First-principles data

triclinic CaP₁₅ in No. 2 | r2SCAN+rVV10 | occupation n_3p per P atom 3.4 | P 3p-band center vs. EF (occupied states) -5.29 eV
tetragonal Au₄Ga₃La₂Si in No. 115 | DFT (r2SCAN) | occupation n_5d per La atom 2.2 | La 5d-band center vs. EF (occupied states) -2.52 eV | occupation n_4f per La atom 0.2 | La 4f-band center vs. EF (occupied states) -1.95 eV | occupation n_5d per Au atom 9.5 | Au 5d-band center vs. EF (occupied states) -5.29 eV
trigonal C₆H₁₈ClN₃O₇S in No. 159 | r2SCAN+rVV10 | occupation n_2p per C atom 2.6 | centre of gravity of the occupied C 2p states with respect to the top of the valence band -5.10 eV | occupation n_1s per H atom 0.5 | centre of gravity of the occupied H 1s states with respect to the top of the valence band -6.03 eV | occupation n_2p per O atom 4.8 | centre of gravity of the occupied O 2p states with respect to the top of the valence band -2.86 eV
Rb2In2Sb3 in P21/c | r2SCAN+rVV10 | occupation n_4p per Rb atom 6.0 | centre of gravity of the occupied Rb 4p states with respect to the top of the valence band -11.95 eV | occupation n_5s per In atom 1.2 | centre of gravity of the occupied In 5s states with respect to the top of the valence band -5.41 eV | occupation n_5p per In atom 1.9 | occupation n_5s per Sb atom 1.6
orthorhombic Cs₂ScTe₃ in No. 63 | r2SCAN+rVV10 | occupation n_5p per Cs atom 6.0 | Cs 5p-band center vs. EF (occupied states) -9.02 eV | occupation n_3d per Sc atom 1.7 | Sc 3d-band center vs. EF (occupied states) -2.09 eV | occupation n_5s per Te atom 1.8 | Te 5s-band center vs. EF (occupied states) -10.70 eV
tetragonal In₂Rh₅Zr in No. 139 | DFT (r2SCAN) | occupation n_5p per In atom 2.1 | In 5p-band center vs. EF (occupied states) -4.17 eV
orthorhombic Ag₂Au₄Sn in No. 65 | DFT (r2SCAN) | occupation n_5p per Sn atom 2.8 | Sn 5p-band center vs. EF (occupied states) -3.91 eV
monoclinic AsBa₃Sb in No. 14 | r2SCAN+rVV10 | occupation n_5p per Ba atom 6.0 | centre of gravity of the occupied Ba 5p states with respect to the top of the valence band -13.51 eV | occupation n_5s per Sb atom 1.8 | centre of gravity of the occupied Sb 5s states with respect to the top of the valence band -7.94 eV | occupation n_5p per Sb atom 4.9 | centre of gravity of the occupied Sb 5p states with respect to the top of the valence band -1.15 eV
triclinic Ag₃CsF₆ in No. 1 | DFT (r2SCAN) | occupation n_5p per Cs atom 6.0 | centre of gravity of the occupied Cs 5p states with respect to the top of the valence band -6.01 eV | occupation n_4d per Ag atom 9.5 | centre of gravity of the occupied Ag 4d states with respect to the top of the valence band -2.09 eV | occupation n_2p per F atom 5.7 | centre of gravity of the occupied F 2p states with respect to the top of the valence band -3.42 eV
Y2Cu3Zn4Al in P-4m2 | DFT (r2SCAN) | occupation n_3p per Al atom 3.1 | Al 3p-band center vs. EF (occupied states) -2.90 eV
tetragonal MoTa₃W₂ in No. 123 | DFT (r2SCAN) | occupation n_5d per Ta atom 4.0 | Ta 5d-band center vs. EF (occupied states) -2.09 eV | occupation n_5d per W atom 5.0 | W 5d-band center vs. EF (occupied states) -2.03 eV | occupation n_4d per Mo atom 5.3 | Mo 4d-band center vs. EF (occupied states) -1.92 eV
triclinic CoCr₃O₁₂Y₄ in No. 2 | r2SCAN+U | occupation n_2p per O atom 5.0 | centre of gravity of the occupied O 2p states with respect to the top of the valence band -3.32 eV
Ca6PdPt5 in Cmmm | DFT (r2SCAN) | occupation n_4d per Pd atom 9.7 | Pd 4d-band center vs. EF (occupied states) -2.42 eV | occupation n_5d per Pt atom 9.5 | Pt 5d-band center vs. EF (occupied states) -2.48 eV
tetragonal AcBrLa₂O₄ in No. 123 | DFT (r2SCAN) | occupation n_5d per La atom 1.3 | centre of gravity of the occupied La 5d states with respect to the top of the valence band -1.85 eV | occupation n_4f per La atom 0.2 | centre of gravity of the occupied La 4f states with respect to the top of the valence band -1.04 eV | occupation n_6d per Ac atom 1.0 | centre of gravity of the occupied Ac 6d states with respect to the top of the valence band -1.75 eV
monoclinic HoK₂Se₄Y in No. 10 | r2SCAN+rVV10 | occupation n_3p per K atom 6.0 | centre of gravity of the occupied K 3p states with respect to the top of the valence band -13.17 eV | occupation n_5d per Ho atom 1.8 | occupation n_4d per Y atom 1.7 | occupation n_4p per Se atom 4.9 | centre of gravity of the occupied Se 4p states with respect to the top of the valence band -1.59 eV
cubic CoHfPtZn in No. 216 | DFT (r2SCAN) | occupation n_5d per Hf atom 3.3 | Hf 5d-band center vs. EF (occupied states) -3.01 eV | occupation n_3d per Co atom 7.8 | Co 3d-band center vs. EF (occupied states) -2.14 eV | occupation n_5d per Pt atom 8.9 | Pt 5d-band center vs. EF (occupied states) -4.16 eV